Simulation summary

InGaZnO₄ (amorphous, quench rate = 3 K/ps), O atom (bonded to 2 In and 1 Zn; 2.94 Å from the defect) at an O vacancy holding one H (charge -1; as H on metal; the missing O was bonded to 2 Ga and 1 Zn; nearest metals Zn at 1.4 Å, Ga at 1.4 Å, Ga at 2.0 Å, Zn at 3.4 Å and Zn at 3.7 Å) | r²SCAN (remark: such values missed their lab check; a learned potential made the glass; it may ionize in a larger cell; metals trap two of the electrons, and in HSE06 such forms are almost never as stable as charge +1) | oxygen-17 quadrupolar coupling C_Q 5.99 MHz | quadrupole asymmetry parameter η 0.32
a-GaZnO (Ga:Zn = 1:5), Zn atom (neighbours O at 1.95, 1.96 and 1.99 Å; nearest metal Zn at 2.86 Å; 1.92 Å from the defect) at an O vacancy (charge +1; the missing O was bonded to 1 Ga and 3 Zn; nearest metals Ga at 1.7 Å, Zn at 1.9 Å, Zn at 2.2 Å, Zn at 2.7 Å and Zn at 3.3 Å) | r²SCAN (remark: not checked against measurements; a learned potential made the glass; the structure isn't a minimum in HSE06; the isotropic part lacks core polarization; this form is never the stable one in HSE06) | isotropic value of the ⁶⁷Zn hyperfine A tensor 171 MHz | principal ⁶⁷Zn hyperfine coupling constant of smallest magnitude 161 MHz | intermediate-magnitude principal value of the ⁶⁷Zn hyperfine tensor 163 MHz | largest-magnitude principal value of the ⁶⁷Zn hyperfine tensor 188 MHz
amorphous In-Ga oxide (In:Ga = 3:1), In atom (bonded to 6 O; 2.57 Å from the defect) at an O vacancy holding two H (charge +2; as one H on metal and a hydroxyl; the missing O was bonded to 3 In; nearest metals In at 1.8 Å, In at 2.2 Å, In at 2.3 Å, In at 3.7 Å and In at 3.7 Å) | LAK on r²SCAN geometries (remark: such values missed their lab check, which had only other elements; a learned potential made the glass) | quadrupole coupling constant C_Q of ¹¹⁵In 195 MHz
gas-phase dissociation ZnMe(NSi2H6) → Zn(NSi2H6) + CH3 | B2GP-PLYP-D3(BJ)//ωB97X-D3(BJ) (remark: not checked against measurements) | ΔE_diss(0 K) 3.17 eV
OsLuB₂ in Pnma, No. 62, r2SCAN-optimized geometry with lattice parameters b < a < c | HSE | G/A (ballistic) across (111) 0.186 ×10¹⁵ S/m²
m-HfO₂, Si_Hf-Oᵢ, charge -2, on the O site with 3 Hf at 2.04 to 2.14 Å, atom: Hf with 8 O at 2.04 to 2.34 Å, 1.9 Å from the defect | HSE06 ΔSCF on r²SCAN geometries (remark: such values missed their lab check, which had only other elements; the frozen core may make Hf's shifts 10 to 20% too large) | Hf 4f core-level shift relative to the perfect crystal -0.54 eV
isolated system of one neutral neon atom and one neutral lead atom, lowest-lying state found, measured from the free-atom dissociation limit | scalar-relativistic Hartree-Fock (remark: not checked against measurements) | interatomic potential at 0.6 Å 714.9 eV | interatomic potential at 0.7 Å 423.1 eV | interatomic potential at 0.8 Å 263.5 eV
a-InZnO (In:Zn = 1:2), Zn atom (bonded to 4 O at 1.91 to 2.02 Å) (the higher in coupling of 2 such), pristine, quenched model 1 | r²SCAN with semicore states (remark: such values missed their lab check; a learned potential made the glass) | C_Q(⁶⁷Zn) 31.7 MHz
B-substituted wurtzite GaN (8.33% cation-site substitution), (0001) growth plane, +2% biaxial strain, one quasi-random Ga₄₄B₄N₄₈ simulation cell, free of domain walls | DFT-LDA (remark: not checked against measurements) | e33 piezoelectric coefficient 0.97 C m⁻² | e31 piezoelectric coefficient -0.24 C m⁻² | e15 piezoelectric coefficient -0.16 C m⁻² | substrate-clamped piezoelectric coefficient (e31,f) -0.48 C m⁻²
amorphous Si2N2O with 1.7 NH2, 3.4 OH and 3.4 NH per nm², band of the rock of NH2 bonded to Si (mixed with the bend of OH bonded to Si; the lower in wavenumber of 2 such; one mode per cell), 1.2 nm² cell | GGA-PBEsol (remark: not checked against measurements; one small patch, and a learned potential made the glass) | out-of-plane IR intensity per cell 16 km/mol
hydroxylated α-cristobalite SiO₂(101) with 4.9 single silanols per nm², etch step (*O)3SiF + HCl(g) → (*O)2SiClF + *OH (HCl breaking the Si-O back bond), surface unit cell of 1.63 nm² | r²SCAN+rVV10 | change in zero-point energy from the adsorbed state to the transition state 0.04 eV | zero-point correction to the apparent activation barrier, measured from the separated reactants 0.09 eV | zero-point correction to the adsorption energy before reaction 0.06 eV | ZPE correction to the reaction energy (separated reactants → product) 0.13 eV
single copper adatom on molybdenum (110) subjected to 1.5% in-plane biaxial compression | RPBE (remark: the same calculation in r2SCAN+rVV10 missed its lab check on metal adatoms) | adsorption energy relative to the free atom (negative = bound) -2.938 eV